Simulation summary

Task: estimate the r²SCAN+rVV10 result for (ClF2)(AsF6) (C2/c).
Answer: energy of formation -1.70 eV per atom

Q: What does DFT-r2SCAN give for Ir2CoSi (Cmcm)?
A: The energy of formation is -0.32 eV per atom.

Task: estimate the DFT-r2SCAN result for LaMgNi4 (F-43m).
Answer: energy of formation -0.24 eV per atom

Q: What does r²SCAN+rVV10 give for Y8Si3Te3Se (R-3m)?
A: The energy of formation is -1.30 eV per atom.

Task: estimate the DFT-r2SCAN result for SrLuGe4N7 (P63mc).
Answer: energy of formation -0.71 eV per atom

Task: estimate the r²SCAN+rVV10 result for InCmSe2 (R-3m).
Answer: energy of formation -1.39 eV per atom

Task: estimate the DFT-r2SCAN result for La2Ni2GeSi (P-6m2).
Answer: energy of formation -0.73 eV per atom

Q: What does DFT-r2SCAN give for LaAg3P2S8 (C2/c)?
A: The energy of formation is -0.71 eV per atom.

Task: estimate the DFT-r2SCAN result for Ca2Ag4Al5 (Fmmm).
Answer: energy of formation -0.25 eV per atom

Task: estimate the r²SCAN+rVV10 result for ordered BPNBr2Cl3 (Cmce).
Answer: energy of formation -0.79 eV per atom

Task: estimate the r²SCAN+U+rVV10 result for CrBr2·2H2O (C2/m).
Answer: energy of formation -1.07 eV per atom

Q: What does DFT-r2SCAN give for Ba3Bi2ThO9 (P-3m1)?
A: The energy of formation is -2.50 eV per atom.

Q: What does DFT-r2SCAN give for MgNiIrSn (I-4m2)?
A: The energy of formation is -0.29 eV per atom.

Task: estimate the DFT-r2SCAN result for PuCuPF (P4/nmm).
Answer: energy of formation -1.98 eV per atom

Task: estimate the r²SCAN+rVV10 result for La5PtTe2 (Pbam).
Answer: energy of formation -1.22 eV per atom

Q: What does r²SCAN+U give for BaSr2MnO5 (I4/mcm)?
A: The energy of formation is -2.71 eV per atom.

Task: estimate the r²SCAN+U+rVV10 result for HgMn5Br12 (C2/m).
Answer: energy of formation -1.13 eV per atom

Q: What does DFT-r2SCAN give for PbBiOsO6 (P-31c)?
A: The energy of formation is -1.15 eV per atom.

Task: estimate the DFT-r2SCAN result for CeZr2N4 (R-3m).
Answer: energy of formation -1.72 eV per atom

Q: What does r²SCAN+rVV10 give for C22H12S4 (P-1)?
A: The energy of formation is 0.07 eV per atom.

Task: estimate the DFT-r2SCAN result for RbCoTiS3 (P21/m).
Answer: energy of formation -1.29 eV per atom

Q: What does DFT-r2SCAN give for Mg2Pd3 (C2/m)?
A: The energy of formation is -0.65 eV per atom.

Task: estimate the DFT-r2SCAN result for ordered TiTa1.5Nb0.5 (P21/m).
Answer: energy of formation 0.06 eV per atom

Task: estimate the DFT-r2SCAN result for SrAg2Ge2 (I4/mmm).
Answer: energy of formation -0.36 eV per atom

Task: estimate the r²SCAN+rVV10 result for In3AlCl6 (Cmc21).
Answer: energy of formation -1.33 eV per atom

Q: What does DFT-r2SCAN give for Cu2AgZn3 (P4/mmm)?
A: The energy of formation is -0.08 eV per atom.

Q: What does DFT-r2SCAN give for Ba2Ag2Sn (C2/c)?
A: The energy of formation is -0.49 eV per atom.

Task: estimate the DFT-r2SCAN result for Pd2Cu3 (P4/mmm).
Answer: energy of formation -0.11 eV per atom

Task: estimate the DFT-r2SCAN result for LaCo2SiC (Cmcm).
Answer: energy of formation -0.37 eV per atom

Task: estimate the DFT-r2SCAN result for HfNiAu (Cmcm).
Answer: energy of formation -0.50 eV per atom

Q: What does DFT-r2SCAN give for Tl3OsF8 (P63mc)?
A: The energy of formation is -1.99 eV per atom.

Q: What does r²SCAN+rVV10 give for Cs5NpO5 (C2/m)?
A: The energy of formation is -2.15 eV per atom.